Calculated properties

## Y-Ni-In compound YNi2In (P63/mmc, hexagonal), neutral nickel-on-indium antisite (Ni_In), supercell of 32 atoms
HSE06 results
mean density of states in a window of roughly ±0.4 eV centred on EF: 0.463 states/eV per atom

## Ru-Pt-Cu-Al compound RuPt3Cu2Al2 (Fmmm, orthorhombic)
BEEF-vdW results
heat of formation: -0.5 eV/atom

## calcium thallium iodide (CaTlI3), substitutional mercury on the thallium site (Hg_Tl) in a sheet, 1 in every 6 substituted
HSE12 results
remark: doubtful
ionization potential: 5.8 eV

## Ag2 Ga2 Ge1 O6 (C2/m, monoclinic)
r²SCAN results
electron effective mass: 0.40 mₑ

## Si1 Te3 Y1 (P-31m, trigonal)
r²SCAN+D3(BJ) results
directional harmonic mean hole mass ⟨1/mh*⟩⁻¹: 0.411 mₑ

## Rh-Co compound Rh3Co4 (I4/mmm, tetragonal), substitutional copper on the cobalt site (Cu_Co) (site 2 of 2), 1 in every 20 substituted
r²SCAN results
mean density of states in a window of roughly ±0.4 eV centred on EF: 1.041 states/eV per atom
spin polarization near the Fermi level: -40.42 %
net spin magnetic moment per cell: 47.17 μ_B
largest on-site spin moment: 2.011 μ_B

## Cr-Rh compound Cr2Rh5 (C2/c, monoclinic)
r²SCAN results
mean density of states in a window of roughly ±0.4 eV centred on EF: 1.070 states/eV per atom

## Sn2SiTeSe2S (Cm)
B3LYP results
theoretical E_gap: 2.0 eV

## yttrium gallium silicide (Y2GaSi2) (P4/mbm, tetragonal)
r²SCAN results
mean density of states in a window of roughly ±0.4 eV centred on EF: 0.339 states/eV per atom

## Ti-Pt compound TiPt5 (Cmmm, orthorhombic)
PET-MAD-S 1.6 (machine-learned potential) results
lowest Γ-point phonon frequency excluding acoustic modes (imaginary reported as negative): 84.78 cm-1

## Co-Al-Ga compound Co5Al2Ga4 (Imm2, orthorhombic)
OFR2 results
remark: doubtful: it includes the strain energy of another functional's geometry
ΔH_mix relative to Co5Ga6 (Immm) and Co5Al6 (Immm): -8.039 meV per atom

## In3Ga3N5As (P3m1), P substituting for N (site 2 of 5), 1 in 20
r²SCAN results
a-axis length: 3.505 Å
unit cell dimension c: 17.52 Å
average of the 4 shortest interatomic distances from the doping site: 2.407 Å
relative change in mean atomic volume: 2.339 %